Computed values

crystal, symmetry, method, result
H1 Nb1 Se1 Te1, R3m, r²SCAN+rVV10, average QTAIM charge of Nb 1.55 e; average QTAIM charge of H -0.46 e; average QTAIM charge of Te -0.39 e; average QTAIM charge of Se -0.70 e
molybdenum dioxydibromide (MoO2Br2), Cc, r²SCAN+rVV10, average QTAIM charge of Mo 2.52 e; average QTAIM charge of O -0.93 e; average QTAIM charge of Br -0.33 e
Pd1 Sc1 Zr1, Cmcm, r2SCAN meta-GGA, average QTAIM charge of Sc 1.49 e; average QTAIM charge of Zr 0.32 e; average QTAIM charge of Pd -1.80 e
Co2 Fe3 Mn1 O24 P6, R3, r²SCAN+U, average QTAIM charge of Co 1.67 e; average QTAIM charge of Mn 2.14 e; average QTAIM charge of Fe 2.06 e; average QTAIM charge of P 3.90 e; average QTAIM charge of O -1.46 e
Ga1 Sb2 Ti8, C2/m, r2SCAN meta-GGA, average QTAIM charge of Ti 0.59 e; average QTAIM charge of Ga -1.52 e; average QTAIM charge of Sb -1.61 e
Ga2 I8 Pb1 U1, P2/m, r²SCAN+U, average QTAIM charge of Pb 1.04 e; average QTAIM charge of Ga 0.59 e; average QTAIM charge of U 2.01 e; average QTAIM charge of I -0.53 e
BaO, P63/m, r²SCAN+rVV10, average QTAIM charge of Ba 1.47 e; average QTAIM charge of O -1.47 e
monoclinic sulfur(VI) fluoride, -, r²SCAN+rVV10, average QTAIM charge of S 4.12 e; average QTAIM charge of F -0.69 e
Ac2 Mn1 S6 Sc1, P21/c, r2SCAN meta-GGA, average QTAIM charge of Mn 1.36 e; average QTAIM charge of Sc 1.85 e; average QTAIM charge of Ac 2.12 e; average QTAIM charge of S -1.24 e
C19H17BrO2, P-1, r²SCAN+rVV10, average QTAIM charge of C 0.08 e; average QTAIM charge of H 0.05 e; average QTAIM charge of O -1.19 e; average QTAIM charge of Br -0.07 e
Au1 Br1 Rb2, Cmcm, r²SCAN+rVV10, average QTAIM charge of Rb 0.80 e; average QTAIM charge of Au -0.76 e; average QTAIM charge of Br -0.83 e
Cu1 K1 Mn1 S3, P21/m, r2SCAN meta-GGA, average QTAIM charge of K 0.83 e; average QTAIM charge of Cu 0.50 e; average QTAIM charge of Mn 1.35 e; average QTAIM charge of S -0.89 e